DFT results

compound & space group & case & method & remark & result & lab value \\
\hline
orthorhombic WNbO$_4$ & Cmmm, #65 & (001)-plane biaxial strain: +4.5%, cell clamped out of plane & DFT-r2SCAN & - & density of states within about 0.2 eV of the Fermi level 0.496 states/eV per atom & - \\
cubic CaZrO3 & Pm-3m & at 3 GPa & DFT (LDA) & doubtful & hole mass (harmonic mean over directions) 1.202 m_e & - \\
monoclinic ordered W$_{0.5}$Mo$_{0.5}$O$_3$ & P2$_1$/m, #11 & +1% equibiaxial strain in (001) & rev-vdW-DF2 & - & longest distance from W to its first shell of neighbours 2.076 Å; strain normal to the (001) plane -1.492 % & - \\
rhombohedral BiAlS$_3$ & R3c, #161 & at 0.5 GPa & DFT-PBEsol & - & static permittivity 30.4 & - \\
trigonal ordered Cd$_{0.25}$Zn$_{0.75}$S & P3m1, #156 & - & DFT-PBEsol & - & density 4.405 g/cm³; mean distance to the nearest neighbour 2.343 Å; lattice constant a 3.857 Å; lattice constant c 12.78 Å; mean distance from the S site to its 4 nearest neighbours 2.376 Å & - \\
baddeleyite-type TiO$_2$ & P2$_1$/c, #14 & at 4 GPa & DFT-HSE06 & - & computed smallest direct gap 3.826 eV & TiO2 (anatase, I41/amd) at ambient pressure: smallest direct gap = 3.5 eV \\
orthorhombic AlBN$_2$ & Pmm2, #25 & at 4.5 GPa & r²SCAN+D3(BJ) & - & lattice constant a 2.729 Å; lattice constant b 6.224 Å; lattice constant c 9.903 Å; density 2.598 g/cm³; mean distance to the nearest neighbour 1.535 Å; shortest distance from B to its first shell of neighbours 1.409 Å & - \\
tetragonal SbO$_2$F & P4/mmm, #123 & - & DFT-r2SCAN & - & density 4.905 g/cm³; mean distance to the nearest neighbour 1.930 Å; lattice constant a 3.786 Å; lattice constant c 4.079 Å; mean distance from the Sb site to its 6 nearest neighbours 1.942 Å & - \\